{"compound": "TaWN2", "space_group": "Imm2", "system": "(100) surface, 7.3 Å film", "method": "PBE", "workfunction [eV]": 4.56}
{"compound": "In2 P1 Sb1", "space_group": "No. 166", "system": "(112̄0)-oriented surface, 8.0 Å thin film", "method": "PBE", "specific surface energy [J/m²]": 0.45}
{"compound": "HfSnS2Se2", "space_group": "Pm", "system": "sheet, 2 layers", "method": "HSEsol", "remark": "doubtful", "electron affinity χ [eV]": 6.25}
{"compound": "Ru4Cu3Ag", "space_group": "R-3m", "method": "PET-OMAD-S (machine-learned potential)", "mean atomic volume [Å³ per atom]": 13.2}
{"compound": "Hf1 O4 Zr1", "space_group": "No. 7", "system": "(010)-oriented surface, 15.1 Å thin film", "method": "SevenNet-l3i5 (machine-learned potential)", "specific surface energy [J/m²]": 1.62}
{"compound": "Br1 Cl1 K2", "space_group": "No. 166", "system": "(112̄0)-oriented surface, 9.0 Å thin film", "method": "MACE-MPA-0+D3(BJ) (machine-learned potential)", "specific surface energy [J/m²]": 0.39}
{"compound": "TiO₂(B)", "space_group": "No. 12", "system": "neutral Ti vacancy (5-fold site), 36-atom simulation cell", "method": "PBE", "calculated widest band gap in the vicinity of the Fermi level [eV]": 2.064, "lab value": "undoped TiO2 (bronze, TiO2(B), C2/m): band gap 3.15 eV"}
{"compound": "TiTaNbC3", "space_group": "I4mm", "method": "PBE", "formation enthalpy [eV/atom]": -0.76}
{"compound": "Nb1 O4 Ti1", "space_group": "No. 30", "system": "(010)-oriented surface, 9.3 Å thin film", "method": "PBE", "ionization potential [eV]": 4.58}
{"compound": "Cu1 Mg1 O2", "space_group": "No. 141", "system": "(001)-oriented surface, 9.1 Å thin film", "method": "LDA", "workfunction [eV]": 4.87}
{"compound": "S8 Si1 Sn3", "space_group": "No. 12", "method": "PBE+D3(BJ)", "formation enthalpy [eV/atom]": -0.57}
{"compound": "Ga3AlAs4", "space_group": "P3m1", "system": "neutral Ga-on-Al antisite, 32-atom cell, from the pure elements", "method": "LDA", "remark": "doubtful", "defect formation enthalpy ΔHf [eV]": 0.36}
{"compound": "TiCoNi2Si2", "space_group": "Pmc21", "system": "neutral Si vacancy (next to 1 Co, 4 Ni and 4 Ti), 24-atom cell", "method": "LDA", "DOS within ~0.4 eV of EF [states/eV per atom]": 0.809}
{"compound": "Ge1 O4 Sn1", "space_group": "No. 65", "system": "(010)-oriented surface, 6.6 Å thin film", "method": "WC", "electron affinity χ [eV]": 6.33}
{"compound": "MgZn2-type Be₂Cr", "system": "neutral B in an interstitial position, 36-atom simulation cell", "method": "vdW-DF-cx", "remark": "doubtful", "DOS within ~0.4 eV of EF [states/eV per atom]": 0.359}
{"compound": "Cl3 Cr1", "system": "2D form", "method": "HSEsol", "net spin moment [Bohr magnetons per atom]": 0.75}
{"compound": "L11 PtCu", "system": "neutral Pt vacancy, 32-atom simulation cell", "method": "PBEsol", "DOS within ~0.4 eV of EF [states/eV per atom]": 0.548}
{"compound": "In5AlP2As4", "space_group": "Pm", "system": "Te substituting for As (site 2 of 4), 1 in 8", "method": "LAK", "remark": "doubtful: it includes the strain energy of another functional's geometry", "substitution energy [eV]": 0.97}
{"compound": "chalcopyrite LiInTe2", "space_group": "I-42d", "method": "HSE06@PBE", "calculated direct band gap [eV]": 2.060, "lab value": "band gap 1.5 eV (tetragonal, direct)"}
{"compound": "Al2AsSb", "space_group": "P3m1", "method": "PBEsol", "mean atomic volume [Å³ per atom]": 26.0}
{"compound": "CdHgSeTe", "space_group": "P3m1", "system": "(11-20) surface, 6.6 Å film", "method": "LDA", "specific surface energy [J/m²]": 0.28}
{"compound": "SbI3F8", "space_group": "P-1", "method": "SevenNet-0+D3(BJ) (machine-learned potential)", "formation enthalpy [eV/atom]": -1.66}
{"compound": "Ge1 Ni1 Pt1 Si1", "space_group": "No. 11", "system": "(010)-oriented surface, 5.4 Å thin film", "method": "PBE", "average nearest-neighbor distance [angstrom]": 2.327, "film thickness (nucleus to nucleus) [angstrom]": 3.693, "closest atom–atom distance [angstrom]": 2.237}
{"compound": "Pt1 Se2 Te2 V1", "space_group": "No. 8", "method": "PBE+D3(BJ)", "net spin moment [Bohr magnetons per atom]": 0.16}